Simulation summary

At the DFT-r2SCAN level, Heusler Co₂MnSb in Fm3̄m, #225 shows a states at the Fermi level of 0.20 per eV per atom.

At the DFT-r2SCAN level, VPd6In in P4/mmm shows a states at the Fermi level of 0.57 per eV per atom.

According to DFT-r2SCAN, CaLa₃Ni₈ in R3m, #160 has a states at the Fermi level of 0.59 per eV per atom.

At the DFT-r2SCAN level, Nb₃CrGa₂C₂ in P3m1, #156 shows a states at the Fermi level of 0.40 per eV per atom.

According to DFT-r2SCAN, ZrTa₅ in Cmmm, #65 has a states at the Fermi level of 1.40 per eV per atom.

According to DFT-r2SCAN, Ca₂Au₄InAl₃ in P4̄m2, #115 has a states at the Fermi level of 0.38 per eV per atom.

According to DFT-r2SCAN, Zr₂Mn₃ in Fdd2, #43 has a states at the Fermi level of 0.77 per eV per atom.

According to DFT-r2SCAN, MgAu₅Bi in P4/mmm, #123 has a states at the Fermi level of 0.30 per eV per atom.

At the DFT-r2SCAN level, Ca₂AgAu₃Sn₄ in P4̄m2, #115 shows a states at the Fermi level of 0.35 per eV per atom.

At the r2SCAN+rVV10 level, Y₂AlSb in Amm2, #38 shows a states at the Fermi level of 0.52 per eV per atom.

At the DFT-r2SCAN level, Ni₃Al₁₅Ge₄ in Im3̄m, #229 shows a states at the Fermi level of 0.22 per eV per atom.

At the DFT-r2SCAN level, AmPt in Cmcm, #63 shows a states at the Fermi level of 1.28 per eV per atom.

At the DFT-r2SCAN level, Ti₆NiCu in I4/mmm, #139 shows a states at the Fermi level of 0.78 per eV per atom.

At the DFT-r2SCAN level, Cu2HgF4 in C2/c shows a states at the Fermi level of 0.27 per eV per atom.

At the DFT-r2SCAN level, MgZr₂Co₂ in Immm, #71 shows a states at the Fermi level of 0.57 per eV per atom.

According to DFT-r2SCAN, La₃Ni₂IrZn₃ in P6̄2m, #189 has a states at the Fermi level of 0.58 per eV per atom.

At the DFT-r2SCAN level, Co₂PdSe₄ in Fd3̄m, #227 shows a states at the Fermi level of 0.45 per eV per atom.

At the DFT-r2SCAN level, ZrNb₂Ga₄ in I4/mmm, #139 shows a states at the Fermi level of 0.21 per eV per atom.

According to DFT-r2SCAN, Pd₈BiAs₂ in P1̄, #2 has a states at the Fermi level of 0.32 per eV per atom.

According to DFT-r2SCAN, Pd₆Au₃Te in P2₁/m, #11 has a states at the Fermi level of 0.40 per eV per atom.

At the DFT-r2SCAN level, CaCuSi in Imm2, #44 shows a states at the Fermi level of 0.33 per eV per atom.

At the r2SCAN+rVV10 level, TlHfH₂Cl₈ in C2/m, #12 shows a states at the Fermi level of 0.13 per eV per atom.

At the DFT-r2SCAN level, ScCoSi in Pnma, #62 shows a states at the Fermi level of 0.33 per eV per atom.

At the DFT-r2SCAN level, TmPdSn in P6̄2m, #189 shows a states at the Fermi level of 0.33 per eV per atom.